DFT results

Q: What does DFT (r2SCAN) give for an Y2NiInGe5(115) slab [Amm2, No. 38] (non-spin-polarized)?
A: The γ_surf is 0.9 J/m2.

Q: What does DFT (r2SCAN) give for an Y4O4S3(013) slab [Amm2, No. 38]?
A: The γ_surf is 0.9 J/m2.

Q: What does r2SCAN+rVV10 give for an Ag4SnSe5(100) slab [P21/c, No. 14] (remark: perhaps lowered by a distortion)?
A: The γ_surf is 0.4 J/m2.

Q: What does r2SCAN+U give for Al2CrF9 [P-3m1, No. 164]?
A: The volume per atom is 12 Å^3/atom.

Q: What does hybrid DFT (HSE06) give for ordered Hf0.25Zr0.75O2 [P-1, No. 2]?
A: The calculated VBM–CBM gap is 5.3 eV.

Q: What does DFT (r2SCAN) give for Tb4AgGa12 [Im-3m, No. 229]?
A: The G is 49 GPa and the Young's modulus (Y) is 121 GPa.

Task: estimate the r2SCAN+rVV10, without spin-orbit coupling, over all directions result for GaSiO3 [P21, No. 4].
Answer: electron effective mass m* 2.64 mₑ

Q: What does DFT (r2SCAN) give for DyTaO4 [C2/c]?
A: The bulk modulus is 169 GPa.